Computed values

Ce2PtGa in Amm2 by r2SCAN -> mean net atomic charge of Ce from Bader analysis 1.33 e, mean net atomic charge of Pt from Bader analysis -1.73 e, mean net atomic charge of Ga from Bader analysis -0.93 e
Na2ScTiS4 in P2/m by r2SCAN -> mean net atomic charge of Na from Bader analysis 0.86 e, mean net atomic charge of Sc from Bader analysis 1.87 e, mean net atomic charge of Ti from Bader analysis 1.75 e, mean net atomic charge of S from Bader analysis -1.34 e
C6H3Br3N2 in Pca2_1, No. 29 by r2SCAN+rVV10 -> mean net atomic charge of H from Bader analysis 0.12 e
NiPd2 in Pnma by r2SCAN -> mean net atomic charge of Ni from Bader analysis 0.38 e, mean net atomic charge of Pd from Bader analysis -0.19 e
Sc6RhAg in I4/mmm, No. 139 by r2SCAN -> mean net atomic charge of Sc from Bader analysis 0.70 e
SrRh2O4 in I41 by r2SCAN -> mean net atomic charge of Sr from Bader analysis 1.65 e, mean net atomic charge of Rh from Bader analysis 1.22 e, mean net atomic charge of O from Bader analysis -1.02 e
LiPb2CeSe4 in P2/m, No. 10 by r2SCAN+rVV10 -> mean net atomic charge of Li from Bader analysis 0.91 e, mean net atomic charge of Pb from Bader analysis 0.96 e, mean net atomic charge of Ce from Bader analysis 1.77 e, mean net atomic charge of Se from Bader analysis -1.15 e
CaCuRhO4 in C2/c, No. 15 by r2SCAN+U -> mean net atomic charge of Ca from Bader analysis 1.60 e, mean net atomic charge of Cu from Bader analysis 1.13 e, mean net atomic charge of Rh from Bader analysis 1.57 e, mean net atomic charge of O from Bader analysis -1.08 e
Ba8NiAu2 in C2/m, No. 12 by r2SCAN -> mean net atomic charge of Ba from Bader analysis 0.70 e, mean net atomic charge of Ni from Bader analysis -1.84 e, mean net atomic charge of Au from Bader analysis -1.87 e
K3CeU3S8 in R-3m, No. 166 by r2SCAN+rVV10 -> mean net atomic charge of K from Bader analysis 0.82 e, mean net atomic charge of Ce from Bader analysis 1.84 e, mean net atomic charge of U from Bader analysis 2.00 e, mean net atomic charge of S from Bader analysis -1.29 e
Y2CuAl7 in P4mm, No. 99 by r2SCAN -> mean net atomic charge of Al from Bader analysis 0.03 e
BaAlF6 in Fm-3m, No. 225 by r2SCAN -> mean net atomic charge of Ba from Bader analysis 1.79 e, mean net atomic charge of Al from Bader analysis 2.64 e, mean net atomic charge of F from Bader analysis -0.74 e
CrMnFeGe in I-4m2, No. 119 by r2SCAN -> mean net atomic charge of Cr from Bader analysis 0.52 e, mean net atomic charge of Mn from Bader analysis 0.34 e, mean net atomic charge of Fe from Bader analysis 0.00 e, mean net atomic charge of Ge from Bader analysis -0.86 e
K2CaNpSe4 in P2/m by r2SCAN+rVV10 -> mean net atomic charge of K from Bader analysis 0.80 e, mean net atomic charge of Ca from Bader analysis 1.50 e, mean net atomic charge of Np from Bader analysis 1.93 e, mean net atomic charge of Se from Bader analysis -1.26 e
BiU2O2 in I4/mmm, No. 139 by r2SCAN -> mean net atomic charge of Bi from Bader analysis -1.30 e, mean net atomic charge of U from Bader analysis 2.00 e, mean net atomic charge of O from Bader analysis -1.35 e
Li2Tl2PuSe4 in C2/m, No. 12 by r2SCAN+rVV10 -> mean net atomic charge of Li from Bader analysis 0.87 e, mean net atomic charge of Tl from Bader analysis 0.57 e, mean net atomic charge of Pu from Bader analysis 1.80 e, mean net atomic charge of Se from Bader analysis -1.17 e
Sc3MnCo2 in P4/mmm, No. 123 by r2SCAN -> mean net atomic charge of Sc from Bader analysis 1.40 e, mean net atomic charge of Mn from Bader analysis -1.03 e, mean net atomic charge of Co from Bader analysis -1.59 e
KAuNpS3 in Cmcm by r2SCAN+rVV10 -> mean net atomic charge of K from Bader analysis 0.83 e, mean net atomic charge of Au from Bader analysis -0.02 e, mean net atomic charge of Np from Bader analysis 2.00 e, mean net atomic charge of S from Bader analysis -0.94 e
Li3CeU2Se6 in C2/m by r2SCAN -> mean net atomic charge of Li from Bader analysis 0.91 e, mean net atomic charge of Ce from Bader analysis 1.74 e, mean net atomic charge of U from Bader analysis 1.83 e, mean net atomic charge of Se from Bader analysis -1.36 e
ZrTi5 in C2/c, No. 15 by r2SCAN -> mean net atomic charge of Zr from Bader analysis -0.40 e
AuBe5-type UPt5 by r2SCAN -> mean net atomic charge of U from Bader analysis 1.94 e, mean net atomic charge of Pt from Bader analysis -0.39 e
Rb4U3S10 in Cmmm, No. 65 by r2SCAN+rVV10 -> mean net atomic charge of Rb from Bader analysis 0.84 e, mean net atomic charge of U from Bader analysis 2.16 e, mean net atomic charge of S from Bader analysis -0.99 e
CoPd12Cu3 in P4/mmm, No. 123 by r2SCAN -> mean net atomic charge of Co from Bader analysis 0.62 e, mean net atomic charge of Pd from Bader analysis -0.13 e, mean net atomic charge of Cu from Bader analysis 0.31 e
C18H14N2O2 in P-1, No. 2 by r2SCAN+rVV10 -> mean net atomic charge of H from Bader analysis 0.09 e